substitutional W atom in the topmost atomic layer of the stepped Ru(10-15) surface by rev-vdW-DF2 (remark: this method missed its lab check on pure metals) => substitution energy (W taken from solid W, Ru returned to solid Ru) 0.01 eV, segregation energy (from the like site 3.9 Å deep, negative if this site is favored) 0.36 eV
RuSi(110) (CsCl prototype, Ru/Si termination) with F on one Si site 2.1 Å deep by r2SCAN+rVV10 on rescaled rev-vdW-DF2 geometries (remark: the same calculation in rev-vdW-DF2 missed its lab check on pure metals) => substitution energy (F taken from gaseous HF minus ½ H2, Si returned to solid Si) 4.23 eV, segregation energy (from the like site 4.2 Å deep, negative if this site is favored) 0.45 eV
Ti(0001) with one Ti atom 2.2 Å below the surface replaced by Sb by BEEF-vdW on rescaled rev-vdW-DF2 geometries (remark: the same calculation in rev-vdW-DF2 missed its lab check on pure metals; magnetic, but relaxed without spin) => substitution energy (Sb taken from gaseous SbH3 minus 3/2 H2, Ti returned to solid Ti) -2.14 eV
C in place of one Ta atom 0.8 Å below the Si-terminated TaSi2(10-12) surface, C relaxes off the site by RPBE on rescaled rev-vdW-DF2 geometries (remark: the same calculation in rev-vdW-DF2 missed its lab check on pure metals; metastable, as a structure with a displaced host atom lies over 1 eV lower) => substitution energy (C taken from gaseous CH4 minus 2 H2, Ta returned to solid Ta) 5.35 eV
fluorine replacing one molybdenum atom 2.3 Å below the tetragonal MoSi2(110) surface terminated by molybdenum and silicon, F relaxes off the site by r2SCAN+rVV10 on rescaled rev-vdW-DF2 geometries (remark: the same calculation in rev-vdW-DF2 missed its lab check on pure metals) => substitution energy (F taken from gaseous HF minus ½ H2, Mo returned to solid Mo) 4.29 eV, segregation energy (from the like site 4.6 Å deep, negative if this site is favored) -0.38 eV
Pd(100) with one Pd atom 3.9 Å below the surface replaced by Ta by r2SCAN+rVV10 on rescaled rev-vdW-DF2 geometries (remark: the same calculation in rev-vdW-DF2 missed its lab check on pure metals) => substitution energy (Ta taken from solid Ta, Pd returned to solid Pd) -3.23 eV
Hf in place of one W atom 4.6 Å below the W(100) surface by BEEF-vdW on rescaled rev-vdW-DF2 geometries (remark: the same calculation in rev-vdW-DF2 missed its lab check on pure metals) => substitution energy (Hf taken from solid Hf, W returned to solid W) 0.20 eV
θ-CuAl2(001) slab with one C atom substituted at the Cu site 1.0 Å below its Al-terminated surface, C relaxes off the site by r2SCAN+rVV10 on rescaled rev-vdW-DF2 geometries (remark: the same calculation in rev-vdW-DF2 missed its lab check on pure metals) => substitution energy (C taken from gaseous CH4 minus 2 H2, Cu returned to solid Cu) 2.62 eV, segregation energy (from the like site 3.5 Å deep, negative if this site is favored) -1.17 eV
Al-for-Cu substitution in amorphous Cu50Zr50, mean over sites by r2SCAN meta-GGA (remark: not checked against measurements; a learned potential made the glass) => substitution energy (against bulk Al and bulk Cu) -0.46 eV
Sb in place of one Rh atom in the top plane of the stepped Rh(211) surface by r2SCAN+rVV10 on rescaled rev-vdW-DF2 geometries (remark: the same calculation in rev-vdW-DF2 missed its lab check on pure metals; the slab may have a lower magnetic state) => substitution energy (Sb taken from gaseous SbH3 minus 3/2 H2, Rh returned to solid Rh) -4.30 eV, segregation energy (from the like site 4.5 Å deep, negative if this site is favored) -2.63 eV
Mo(100) with one Mo atom 4.6 Å below the surface replaced by B by rev-vdW-DF2 (remark: this method missed its lab check on pure metals) => substitution energy (B taken from gaseous BH3 minus 3/2 H2, Mo returned to solid Mo) 1.21 eV
Cl in place of one Si atom 0.6 Å below the Co/Si-terminated CoSi(100) surface, Cl relaxes off the site by BEEF-vdW on rescaled rev-vdW-DF2 geometries (remark: the same calculation in rev-vdW-DF2 missed its lab check on pure metals; the clean slab may be magnetic) => substitution energy (Cl taken from gaseous HCl minus ½ H2, Si returned to solid Si) 1.30 eV
one Sn atom filling a single Si vacancy in the uppermost plane of the Co/Si-terminated CoSi2 (110) facet by BEEF-vdW on rescaled rev-vdW-DF2 geometries (remark: the same calculation in rev-vdW-DF2 missed its lab check on pure metals) => substitution energy (Sn taken from solid α-Sn, Si returned to solid Si) -0.06 eV, segregation energy (from the like site 3.8 Å deep, negative if this site is favored) -1.78 eV
Si-terminated C49-TiSi2(021) with one Ti atom 4.2 Å below the surface replaced by Cl, axes a < c < b, Cl relaxes off the site by BEEF-vdW on rescaled rev-vdW-DF2 geometries (remark: the same calculation in rev-vdW-DF2 missed its lab check on pure metals; the real surface would probably be partly covered by its own adatoms) => substitution energy (Cl taken from gaseous HCl minus ½ H2, Ti returned to solid Ti) 6.56 eV
Sb in place of one Si atom 5.1 Å below the Si-terminated PtSi(011) surface, axes b < a < c by rev-vdW-DF2 (remark: this method missed its lab check on pure metals) => substitution energy (Sb taken from gaseous SbH3 minus 3/2 H2, Si returned to solid Si) 0.08 eV
single H-for-Si substitution 2.5 Å under the mixed Ni–Si termination of NiSi(111), axes b < a < c, H sits at the side of the vacancy, whose formation is included by RPBE on rescaled rev-vdW-DF2 geometries (remark: the same calculation in rev-vdW-DF2 missed its lab check on pure metals) => substitution energy (H taken from gaseous ½ H2, Si returned to solid Si) 1.81 eV, segregation energy (from the like site 4.9 Å deep, negative if this site is favored) 0.20 eV
Zn in place of one Si atom 1.5 Å below the Si-terminated IrSi(011) surface, axes b < a < c by RPBE on rescaled rev-vdW-DF2 geometries (remark: the same calculation in rev-vdW-DF2 missed its lab check on pure metals) => substitution energy (Zn taken from solid Zn, Si returned to solid Si) 1.75 eV, segregation energy (from the like site 4.5 Å deep, negative if this site is favored) 0.02 eV
one Ni atom replacing one Si atom 4.4 Å under the Si-terminated (112) face of WSi2 in its tetragonal form by rev-vdW-DF2 (remark: this method missed its lab check on pure metals) => substitution energy (Ni taken from ferromagnetic solid Ni, Si returned to solid Si) 1.41 eV
one P atom filling a single Ta vacancy 4.0 Å beneath the Al-terminated (110) facet of Al3Ta, P relaxes off the site by RPBE on rescaled rev-vdW-DF2 geometries (remark: the same calculation in rev-vdW-DF2 missed its lab check on pure metals) => substitution energy (P taken from gaseous PH3 minus 3/2 H2, Ta returned to solid Ta) 2.15 eV
O substituting for one Al atom in the top layer of Al/Ir-terminated IrAl(110), O relaxes off the site by BEEF-vdW on rescaled rev-vdW-DF2 geometries (remark: the same calculation in rev-vdW-DF2 missed its lab check on pure metals) => substitution energy (O taken from gaseous H2O minus H2, Al returned to solid Al) 3.22 eV
Ga in place of one Pt atom in the top plane of the Pt(111) surface by rev-vdW-DF2 (remark: this method missed its lab check on pure metals) => substitution energy (Ga taken from gaseous GaH3 minus 3/2 H2, Pt returned to solid Pt) -3.31 eV, segregation energy (from the like site 4.6 Å deep, negative if this site is favored) -0.15 eV
Pd in place of one Sc atom 2.6 Å below the Al/Sc-terminated Al3Sc(111) surface by RPBE on rescaled rev-vdW-DF2 geometries (remark: the same calculation in rev-vdW-DF2 missed its lab check on pure metals) => substitution energy (Pd taken from solid Pd, Sc returned to solid Sc) 0.55 eV, segregation energy (from the like site 4.9 Å deep, negative if this site is favored) -0.51 eV
substitutional Sb on one Si site 0.4 Å below the Si-terminated ZrSi2(021) surface, axes c < a < b by RPBE on rescaled rev-vdW-DF2 geometries (remark: the same calculation in rev-vdW-DF2 missed its lab check on pure metals) => substitution energy (Sb taken from gaseous SbH3 minus 3/2 H2, Si returned to solid Si) -1.90 eV, segregation energy (from the like site 5.3 Å deep, negative if this site is favored) -1.47 eV
substitutional C on the Rh site 3.3 Å below the Si-terminated (011) surface of MnP-type RhSi, axes b < a < c, C relaxes off the site by rev-vdW-DF2 (remark: this method missed its lab check on pure metals; a whole plane shifted sideways, so it may depend on the slab's size) => substitution energy (C taken from gaseous CH4 minus 2 H2, Rh returned to solid Rh) 4.74 eV
W-for-Zr substitution in amorphous Ru50Zr50, mean over sites by r2SCAN meta-GGA (remark: not checked against measurements; a learned potential made the glass; only 1 site gave a value) => substitution energy (against bulk W and bulk Zr) 1.73 eV
Cl in place of one Ru atom 4.2 Å below the Al/Ru-terminated RuAl(110) surface by BEEF-vdW on rescaled rev-vdW-DF2 geometries (remark: the same calculation in rev-vdW-DF2 missed its lab check on pure metals) => substitution energy (Cl taken from gaseous HCl minus ½ H2, Ru returned to solid Ru) 3.60 eV
single Al-for-Ti substitution 3.1 Å under the mixed Si–Ti termination of TiSi(210), axes b < c < a by BEEF-vdW on rescaled rev-vdW-DF2 geometries (remark: the same calculation in rev-vdW-DF2 missed its lab check on pure metals) => substitution energy (Al taken from solid Al, Ti returned to solid Ti) 2.49 eV, segregation energy (from the like site 5.1 Å deep, negative if this site is favored) -0.20 eV
Ta(110) with one Ta atom 2.2 Å below the surface replaced by Co by BEEF-vdW on rescaled rev-vdW-DF2 geometries (remark: the same calculation in rev-vdW-DF2 missed its lab check on pure metals; its moment differs between functionals, so its structure may too) => substitution energy (Co taken from ferromagnetic solid Co, Ta returned to solid Ta) 0.28 eV
Ir(111) with one Ir atom 4.4 Å below the surface replaced by Cu by r2SCAN+rVV10 on rescaled rev-vdW-DF2 geometries (remark: the same calculation in rev-vdW-DF2 missed its lab check on pure metals) => substitution energy (Cu taken from solid Cu, Ir returned to solid Ir) 0.62 eV
substitutional Ni on one Si site 0.4 Å below the Si-terminated NbSi2(10-12) surface, Ni relaxes off the site by RPBE on rescaled rev-vdW-DF2 geometries (remark: the same calculation in rev-vdW-DF2 missed its lab check on pure metals) => substitution energy (Ni taken from ferromagnetic solid Ni, Si returned to solid Si) 1.08 eV, segregation energy (from the like site 4.1 Å deep, negative if this site is favored) -0.16 eV
Rh-for-W substitution in amorphous W39Si23N38, mean over sites by r2SCAN meta-GGA (remark: not checked against measurements; a learned potential made the glass) => substitution energy (against bulk Rh and bulk W) -0.54 eV
Cl in place of one N atom 2.4 Å below the N-terminated ε-TaN(10-11) surface by RPBE on rescaled rev-vdW-DF2 geometries (remark: the same calculation in rev-vdW-DF2 missed its lab check on pure metals; metastable, as the impurity lies over 1 eV lower away from the site) => substitution energy (Cl taken from gaseous HCl minus ½ H2, N returned to gaseous NH3 minus 3/2 H2) 5.50 eV, segregation energy (from the like site 4.8 Å deep, negative if this site is favored) -0.26 eV